S3 Se5 V2 W2 (No. 6), in the W₂Mo₂S₃Se₅ lattice / PBE+D3(BJ) / average nearest-neighbor distance: 2.414 Å / average distance from the V site to its 6 nearest neighbors: 2.441 Å
SnCdGe2N4 (Cm), on the lattice of SnZnGe2N4 / r2SCAN / average nearest-neighbor distance: 1.931 Å / average distance from the Cd site to its 3 nearest neighbors: 2.352 Å
cubic K₂SnCl₆ (No. 225), +2% [111] uniaxial strain, lateral dimensions fixed / r2SCAN / average nearest-neighbor distance: 2.687 Å / shortest Sn–X distance (X in the first shell): 2.444 Å / maximum distance from Sn to its first-shell neighbors: 2.444 Å
C1 Hf1 N2 Nb2 (No. 164), in the TiNb₂CN₂ lattice / PBE / average nearest-neighbor distance: 2.176 Å / average distance from the Hf site to its 6 nearest neighbors: 2.188 Å